First-principles data

(0001)-oriented β-Si3N4 with 6.0 NH2 and 6.0 NH surface species per nm², band of the Si-N stretch of NH bonded to Hf and Si (mixed with the motion of the slab's own bonds; one mode per cell) at the reacting site after the step N-H* + Hf(MeCp)2Me(OMe) → N-Hf(MeCp)2(OMe)* + CH4, A_cell = 1.5 nm² | rev-vdW-DF2 (remark: such values missed their lab check in r2SCAN+rVV10; the product may have lower forms) | ω_harm: 849 cm^-1
uncovered W(100) substrate, one impact of a neutral 25 eV He atom, incident along the normal, on a line that passes 1.08 Å from W at the top and 1.44 Å from W 1.5 Å below the top, slab at 0 K | r2SCAN molecular dynamics (remark: one trajectory, not a mean) | maximum depth d_max of He below the topmost host atom (negative above it): 0.72 Å | closest approach d_min of the incident particle to any W atom: 1.08 Å | maximum W recoil energy in the slab: 1.18 eV
CoCl2(10-14) surface, reaction Co* + 2 Cl* + CH4(g) → Co vacancy + CoCl(CH3)(g) + HCl(g) at a top Co atom (originally bonded to 5 Cl), A = 1.49 nm² per surface cell | r2SCAN+rVV10 (remark: this method missed its lab check on which materials etch) | overall reaction energy, normalized per atom removed: 4.80 eV
palladium monosilicide (PdSi) in Pnma, glide by [010] on the (001) slip plane, cut between planes with d = 0.88 Å, axes chosen so that c > a > b | r²SCAN (remark: not checked against measurements) | unstable stacking-fault energy, relaxed only along the normal: 1389 mJ/m² | fraction of the full slip at which the generalized stacking fault energy peaks, relaxed only along the normal: 0.5 | maximum restoring stress, relaxation along the plane normal only: 14.17 GPa
gas-phase dissociative ionization e⁻ + HfCp2(NH2)2 → HfCp2(NH2)⁺ + NH2 + 2 e⁻ | PBE0-D3(BJ)//ωB97X-D3(BJ) (remark: not checked against measurements) | thermochemical onset at 0 K: 8.87 eV
Si vacancy with added 3 H near the interface of SiO2 on Si(001) (model 3), z = 3.4 Å into Si, with z = 0 at interface 1 | HISS (remark: one site in one model; a nearby site is lower; a lower state of another sort isn't counted; includes a wider rearrangement of the stack; not checked against measurements) | passivation reaction energy ΔE_r (products minus reactants, H2 molecules as the atom reservoir, E_F at mid-gap of Si): -2.44 eV
neutral Ge atom interacting with a neutral Rh atom in vacuum, energies in the center-of-mass system, classical scattering by the repulsive branch of the lowest state identified | scalar-relativistic CCSD(T) (remark: not checked against measurements) | momentum transfer cross-section σ_mt at a collision energy of 100 eV: 4.30 Å²
clean (110)-oriented RuAl surface, surface Ru atom (bonded to H, 6 Al and 4 Ru; 0.1 Å above the adsorbate-free surface's top heavy atom; one of 2 alike) beside reacted BuSH (split into C4H9S (on Ru) and H (on Ru)), adsorbed at an areal density of 1.00/nm² | r2SCAN ΔSCF on r2SCAN+rVV10 geometries (remark: its lab check passed, but had no case like this; other products may be lower) | ruthenium 3d5/2 core-electron binding energy shift (ΔCEBE) from the same level in the substrate: -0.06 eV | ΔBE_initial(Ru 3d5/2) vs. substrate peak: 0.03 eV | final-state term of ΔE_B(Ru 3d5/2) relative to the substrate peak: -0.09 eV
bare C54-TiSi2(001), reaction Hf(NMe2)4 → C8H23HfN4* + H* (by C-H scission; Hf(NMe2)4 = tetrakis(dimethylamido)hafnium) at a full inhibitor layer of acetic acid (bound by AcOH → C2H3O2* + H*; 3.2 per nm²), less one molecule per cell,, 1.57 nm² cell, gas at 10 Pa | transition-state theory on optB88-vdW//r2SCAN+rVV10 (remark: not checked against measurements; the slab has a lower form; with estimated vibrations) | k_B T² d ln k/dT for the reaction from the adsorbed state at 250 °C: 1.18 eV | log10(k/s⁻¹) from the adsorbed state at 250 °C: 1.7 | base-10 logarithm of the reverse rate coefficient in s⁻¹ at 250 °C: 9.8 | log10 of the reaction probability at 250 °C: -5.8
reaction of adsorbed CH with adsorbed O to form adsorbed OH and adsorbed C on Cu(111) | r2SCAN+rVV10//rev-vdW-DF2 (remark: not checked against measurements) | ΔE of reaction with adsorbates at infinite separation: 0.63 eV
Nb single atom on freestanding graphene with a one-hexagon pore whose 6 edge atoms are singly passivated by F | HSE06+rVV10 on r2SCAN+rVV10 geometries (remark: the same calculation in r2SCAN+rVV10 missed its lab check; a lower state that displaces an atom of the sheet isn't counted) | binding strength at the deepest site, measured from the isolated atom (positive if bound): 1.67 eV | most favorable site energy, adatom on the perfect sheet as reference: -0.47 eV
an isolated pair of neutral Ar and Sc atoms, lowest electronic state found | scalar-relativistic r2SCAN | relative energy E_rel of the second-lowest vs. the lowest electronic configuration found at 2.8 Å: 0.08 eV | relative energy E_rel of the second-lowest vs. the lowest electronic configuration found at 3 Å: 0.08 eV | relative energy E_rel of the second-lowest vs. the lowest electronic configuration found at 3.25 Å: 0.07 eV | relative energy E_rel of the second-lowest vs. the lowest electronic configuration found at 3.5 Å: 0.05 eV
cubic Y2O3 in Ia-3, vacancy of O, charge 0 | r²SCAN (remark: such values missed their lab check, which had only other elements) | yttrium 3d initial-state core-level shift (CLS) in binding energy with respect to the pristine crystal, for the one atom with the lower value among 2 inequivalent types 2.3 Å from the center of the defect: -0.06 eV | mean Y 3d BE shift vs. defect-free bulk in the initial-state approximation (2 atoms 2.3 Å from the defect centre, higher-valued of 2 groups at this distance): 0.06 eV | ΔE_B(Y 3d) w.r.t. perfect bulk (initial-state approx., 1 atom, 2.4 Å from defect center): 0.01 eV
Si-O bond breaking (Ga silicate cluster: Si(OH)3-OGa(OH)2(H2O), attacking species: H2O, assisting species: H3PO4, solvent: water), microsolvated by 3 extra waters, 1 mol/L etchant, associative route | ωB97M-V/C-PCM//B3LYP-D4 (remark: this method missed its lab check; the change with temperature is unreliable; the metal has fewer neighbors than in many solids, so may react far more easily than its film; the metal may hold too few waters; forms with a further bridge, which can be much lower, were left out) | log10 of the reaction rate per bond in 1/s from the Eyring equation at 80 °C with 1 M etchant: 1.5 | log10 of the reaction rate per bond in 1/s from the Eyring equation at 160 °C with 1 M etchant: 1.5
a 2-atom Ti cluster on Mo(110), lowest flat-lying form | r2SCAN+rVV10 | minimum Ti–Ti distance within the cluster: 2.98 Å | closest contact with a surface Mo atom: 2.49 Å | net atomic charge summed over the cluster, Bader method: 1.39 e | total Hirshfeld spin moment of the cluster: 0.0 Bohr magnetons | adhesion energy relative to the free cluster frozen in its supported geometry (positive = bound): 8.64 eV
the gas-phase dissociative ionization e⁻ + GaMe2(NiPr2) → GaMe(NiPr2)⁺ + CH3 + 2 e⁻ | ωB97M-V//ωB97X-D3(BJ) (remark: not checked against measurements) | thermochemical onset at 0 K: 8.73 eV
monoclinic hafnium oxide, substitutional Al impurity at the Hf site (Al_Hf), charge 0, spin 1/2, about C1 symmetry, nucleus: Hf with 7 O at 2.03 to 2.29 Å, 2.29 Å from the atom with the most spin | r2SCAN on HSE06 geometries (remark: a lower, rearranged state exists) | net spin within the atom's Voronoi cell: -0.011 electrons
cyclo[C(CHC)CCHCHCH]_ad + O_ad → cyclo[C(CHC)CCCHCH]_ad + OH_ad on the (111) surface of Ir | r2SCAN+rVV10//rev-vdW-DF2 (remark: not checked against measurements) | ΔE of reaction with adsorbates at infinite separation: 0.84 eV
B-doped wurtzite AlN with B on 16.7% of cation sites, (0001) film, -1% biaxial strain, one Al40B8N48 SQS, lowest-barrier unconstrained switching path found, 48 f.u. | r2SCAN+rVV10 (remark: not checked against measurements) | ferroelectric switching barrier: 84.2 meV per formula unit
zinc-blende ZnSe in F-43m, Sn on Se's site, with the pure elements as reservoirs | HSE06 (remark: not checked against measurements) | ΔH_f (E_F = E_VBM + E_g/2): 4.37 eV | lowest-formation-energy charge state at midgap: 0.00 e | defect formation energy ΔH_D,q (q = +4, E_F = E_V): 2.03 eV | defect formation energy ΔH_D,q (q = +3, E_F = E_V): 2.44 eV | defect formation energy ΔH_D,q (q = +1, E_F = E_V): 3.38 eV | defect formation energy ΔH_D,q (q = 0, E_F = E_V): 4.37 eV
bare Ru(0001), HfCl4 adsorbed on a full inhibitor layer of 1,3-dimethylimidazol-2-ylidene (bound by IMe → C5H7N2* + ½ H2; 3.8 per nm²), less one molecule per cell,, 1.57 nm² cell, gas at 10 Pa | transition-state theory on r2SCAN+rVV10 (remark: not checked against measurements; with estimated vibrations) | log10 of the equilibrium fractional coverage by the intact molecule at 250 °C, ignoring reactions: 0.0
Al(C2H5)2Cl on Al-terminated Al3Ta(110) | r2SCAN+rVV10//rev-vdW-DF2 (remark: the same calculation in rev-vdW-DF2 missed its lab check on binding energies; some starts fell apart, so it may be short-lived) | ΔG of adsorption at 200 °C and a pressure of 10 Pa, harmonic adsorbate model: -0.44 eV | ΔG of adsorption at 300 °C and a pressure of 10 Pa, harmonic adsorbate model: -0.15 eV | ΔG of adsorption at 400 °C and a pressure of 10 Pa, harmonic adsorbate model: 0.14 eV
amorphous In-Ga-Zn oxide (In:Ga:Zn = 1:3:2), Ga atom (bonded to 4 O; 3.63 Å from the defect) at interstitial H (charge +1; as a hydroxyl; nearest metals Ga at 2.3 Å, Zn at 2.4 Å, Ga at 3.3 Å, Zn at 3.3 Å and Zn at 3.4 Å) | r²SCAN (remark: such values missed their lab check; a learned potential made the glass) | NQCC C_Q for Ga-71: -9.7 MHz | EFG tensor asymmetry: 0.64
gas-phase electron-impact dissociative ionization RuOBr3 + e⁻ → O⁺ + RuBr3 + 2e⁻ | B2GP-PLYP-D3(BJ)//ωB97X-D3(BJ) (remark: not checked against measurements) | thermochemical onset at 0 K: 18.39 eV
gas-phase dissociative electron attachment e⁻ + InEtCl2 → InEtCl + Cl⁻ | r2SCAN-D4//ωB97X-D3(BJ) (remark: not checked against measurements) | thermochemical onset at 0 K: 0.25 eV
hydrogen-passivated Si(100)-2×1 surface with a single H on every dimer atom, C atom (in C2H6N; bonded to 3 H and N; one of 2 alike) of the adsorbed product of the step Si-H* + HfCp(NMe2)3 → Si-NMe2* + HfH(C5H5)(NMe2)2, adsorbed at an areal density of 0.85/nm² | HSE06 ΔSCF on r2SCAN+rVV10 geometries (remark: not checked against measurements; the product may have lower forms) | BE(C 1s) − BE(C 1s of C bound to 3 H and one N in gas-phase HfCp(NMe2)3): -0.64 eV
a-GaZnO (Ga:Zn = 1:5), O atom (bonded to 1 Ga and 2 Zn; 3.54 Å from the defect) at an O vacancy holding two H (charge 0; as two H on metals; the missing O was bonded to 4 Zn; nearest metals Zn at 1.7 Å, Zn at 1.8 Å, Zn at 2.8 Å, Zn at 2.9 Å and Zn at 3.7 Å) | r²SCAN (remark: not checked against measurements; a learned potential made the glass; with the core hole its sign may differ) | O 1s binding energy shift in the initial-state approximation, relative to the O mean in the pristine film: -0.10 eV | O 1s binding energy shift in the initial-state approximation, relative to the same atom without the defect: 0.05 eV
the gas-phase dissociative electron attachment e⁻ + Mg(OEt) → Mg + OEt⁻ | PBE0-D3(BJ)//ωB97X-D3(BJ) (remark: not checked against measurements) | thermochemical onset at 0 K: 0.91 eV
Pt5AgSi in P4/mmm, r2SCAN structure | HSE06 + Boltzmann transport with a constant mean free path (remark: not checked against measurements) | transverse orbital magnetoresistance Δρ/ρ at Bλ = 100 T nm (averaged over three axes): 2.7 % | transverse orbital magnetoresistance Δρ/ρ at Bλ = 1000 T nm (averaged over three axes): 55 % | three-axis-averaged longitudinal orbital magnetoresistance at Bλ = 100 T·nm: 1.3 % | three-axis-averaged longitudinal orbital magnetoresistance at Bλ = 1000 T·nm: 21 %
a-InZnO (In:Zn = 2:1), O atom (bonded to 3 In; to 4 In without the defect; 3.70 Å from the defect) at an O vacancy (charge +2; the missing O was bonded to 4 In; nearest metals In at 2.0 Å, In at 2.1 Å, In at 2.3 Å, In at 2.6 Å and In at 3.4 Å) | r²SCAN (remark: such values missed their lab check; a learned potential made the glass) | ¹⁷O quadrupole coupling constant (C_Q): 3.13 MHz | EFG tensor asymmetry: 0.02
one Cr atom on suspended single-layer 1H-WS2 containing one W vacancy | r2SCAN+rVV10 (remark: not checked against measurements; the atom falls into the opening, which then holds it; leaving the opening costs more) | cross-layer diffusion barrier starting at the landing site: 0.00 eV
Y/F co-substituted polar orthorhombic ZrO2, Y at 12.5% of the cation sublattice and F at 6.25% of the anion sublattice, stress-free, single Zr28Y4O60F4 special quasirandom structure, collective polarization reversal through the nonpolar tetragonal intermediate | LDA (remark: not checked against measurements; the tetragonal structure is distorted) | ferroelectric switching barrier: 57.3 meV per formula unit | total energy change on polarization reversal with the dopant configuration frozen: 18.2 meV per formula unit | half the switched polarization along c: 49.2 μC cm⁻²